We ran RPBE + dilute-defect thermodynamics on a Pt_Al center in Al2Pt [Fm-3m] (remark: not checked against measurements) and found that its effective formation energy at low temperature (stoichiometric crystal) is 2.39 eV.

When a Si_i center in Ni2Si [Pnma] is calculated with PBEsol + dilute-defect thermodynamics (remark: not checked against measurements; a host atom left its site as it relaxed; may depend on the cell's size), the effective formation energy at low temperature (stoichiometric crystal) is 4.33 eV.

When a Pd_i center in Al3Pd2 [P-3m1] is calculated with PBEsol + dilute-defect thermodynamics (remark: not checked against measurements), the effective formation energy at low temperature (stoichiometric crystal) is 0.57 eV.

We ran PBEsol + dilute-defect thermodynamics on an Al_Pt center in AlPt [P213] (remark: not checked against measurements; may not be converged with the cell's size) and found that its effective formation energy at low temperature (stoichiometric crystal) is 2.26 eV.

We ran RPBE + dilute-defect thermodynamics on a Lu_Al center in Al3Lu [Pm-3m] (remark: not checked against measurements) and found that its effective formation energy at low temperature (stoichiometric crystal) is 1.96 eV.

When a Ti_Si center in SiTi [Pnma] is calculated with r2SCAN + dilute-defect thermodynamics (remark: not checked against measurements; it's magnetic in only some functionals), the effective formation energy at low temperature (stoichiometric crystal) is 3.32 eV.

We ran PBEsol + dilute-defect thermodynamics on interstitial Pt in PtSi [Pnma] (remark: not checked against measurements; the crystal distorts easily, so it may depend on the cell; may depend on the cell's size) and found that its effective formation energy at low temperature (stoichiometric crystal) is 2.87 eV.

We ran r2SCAN + dilute-defect thermodynamics on interstitial Ni in NiAl [Pm-3m] (remark: not checked against measurements; a host atom left its site as it relaxed; may not be converged with the cell's size) and found that its effective formation energy at low temperature (stoichiometric crystal) is 4.26 eV.

We ran PBEsol + dilute-defect thermodynamics on a Si_i center in Rh2Si [Pnma] (remark: not checked against measurements; a host atom left its site as it relaxed; may depend on the cell's size) and found that its effective formation energy at low temperature (stoichiometric crystal) is 4.20 eV.

We ran RPBE + dilute-defect thermodynamics on a V_Al center in Al3Zr [I4/mmm] (Al on 4e sites, Al3Zr prototype (D0_23)) (remark: not checked against measurements) and found that its effective formation energy at low temperature (stoichiometric crystal) is 1.43 eV.

When an Al_Zr center in AlZr3 [Pm-3m] is calculated with RPBE + dilute-defect thermodynamics (remark: not checked against measurements), the effective formation energy at low temperature (stoichiometric crystal) is 0.78 eV.

We ran PBEsol + dilute-defect thermodynamics on Ta on Al's site in Al3Ta [I4/mmm] (the 2b Al site, D022 structure) (remark: not checked against measurements) and found that its effective formation energy at low temperature (stoichiometric crystal) is 1.29 eV.

When Si on Rh's site in RhSi [Pnma] is calculated with RPBE + dilute-defect thermodynamics (remark: not checked against measurements), the effective formation energy at low temperature (stoichiometric crystal) is 2.61 eV.

When a Lu_i center in Al2Lu [Fd-3m] (displacing one Al atom from its lattice site) is calculated with RPBE + dilute-defect thermodynamics (remark: not checked against measurements; may not be converged with the cell's size), the effective formation energy at low temperature (stoichiometric crystal) is 4.54 eV.

When a Si_Ti center in Si2Ti [Cmcm] is calculated with PBEsol + dilute-defect thermodynamics (remark: not checked against measurements), the effective formation energy at low temperature (stoichiometric crystal) is 2.60 eV.

When a Ni_i center in Al3Ni5 [Cmmm] (in the setting with a < b) is calculated with RPBE + dilute-defect thermodynamics (remark: not checked against measurements; a host atom left its site as it relaxed; may not be converged with the cell's size), the effective formation energy at low temperature (stoichiometric crystal) is 3.40 eV.

We ran r2SCAN + dilute-defect thermodynamics on a V_Al center in Al3Ni2 [P-3m1] (Al 1a site) (remark: not checked against measurements) and found that its effective formation energy at low temperature (stoichiometric crystal) is 2.95 eV.

We ran r2SCAN + dilute-defect thermodynamics on a V_Re center in Al6Re [Cmcm] (remark: not checked against measurements) and found that its effective formation energy at low temperature (stoichiometric crystal) is 1.23 eV.

We ran r2SCAN + dilute-defect thermodynamics on an Os_i center in OsSi [Pm-3m] (remark: not checked against measurements; a host atom left its site as it relaxed; may not be converged with the cell's size) and found that its effective formation energy at low temperature (stoichiometric crystal) is 9.54 eV.

When Si vacancy in NiSi2 [Fm-3m] is calculated with r2SCAN + dilute-defect thermodynamics (remark: not checked against measurements; the real crystal may never be dilute in its defects), the effective formation energy at low temperature (stoichiometric crystal) is 0.62 eV.

We ran PBEsol + dilute-defect thermodynamics on Al vacancy in Ru2Al3 [I4/mmm] (the 2a Al site) (remark: not checked against measurements) and found that its effective formation energy at low temperature (stoichiometric crystal) is 3.71 eV.

We ran RPBE + dilute-defect thermodynamics on a V_Al center in Al2Ca [Fd-3m] (remark: not checked against measurements) and found that its effective formation energy at low temperature (stoichiometric crystal) is 1.20 eV.

When an Al_i center in Al3Cu2 [P-3m1] is calculated with RPBE + dilute-defect thermodynamics (remark: not checked against measurements; defects are too plentiful for the dilute model), the effective formation energy at low temperature (stoichiometric crystal) is 1.11 eV.

When interstitial Si in Ti5Si3 [P63/mcm] is calculated with RPBE + dilute-defect thermodynamics (remark: not checked against measurements), the effective formation energy at low temperature (stoichiometric crystal) is 1.47 eV.